DFT results

Formula & Case & Theory & Remark & Result \\
\hline
amorphous In-Ga-Zn-O (In:Ga:Zn = 2:1:3) & Zn atom (bonded to 4 O; 2.43 Å from the defect) at interstitial H (charge +1; as a hydroxyl; nearest metals Zn at 2.4 Å, In at 2.5 Å, Zn at 2.7 Å, In at 2.7 Å and Ga at 3.0 Å) & HSE06 on r2SCAN geometries & such values missed their lab check; a learned potential made the glass; includes a lasting rearrangement of the glass & ⁶⁷Zn C_Q 23.3 MHz \\
H–Si(100)(2×1) with one Si–H bond per dimer atom & those unreacted Si-H bonds that were held in place (4 per cell) around the step Si-H* + SiCl4 → Si-SiCl3* + HCl, 1.2 nm² supercell & finite-field PBEsol & not checked against measurements; the product may have lower forms; each bond is taken as a local mode & combined infrared band strength of their stretches following the step, for polarisation normal to the surface 30 km/mol \\
clean m-ZrO2(-111) & surface O atom (bonded to 2 Zr, and to Zn of the adsorbate; level with the adsorbate-free surface's top heavy atom) beside intact adsorbed ZnEt2, θ = 0.75 nm⁻² & PBEsol ΔSCF on r2SCAN+rVV10 geometries & its lab check passed, but had no case like this & O 1s BE (vs. E_vac of the adsorbate-free surface, one-point calibration to experiment) 534.62 eV; XPS chemical shift of O 1s from the substrate component -0.71 eV \\
bare Ir(111) & band of the rock of CH3 bonded to N (mixed with the antisymmetric N-C stretch of CH3 bonded to N; the 3rd highest in wavenumber of 4 such; 5 modes per cell) at the reacting site after the step Hf(NMe2)4 → Hf(NMe2)3* + NMe2*, 1.0 nm² cell & r2SCAN+rVV10 & such values missed their lab check in r2SCAN+rVV10; the product may have lower forms & intensity-weighted band centre (harmonic) 1141 cm⁻¹; harmonic band position after H → D exchange 944 cm⁻¹ \\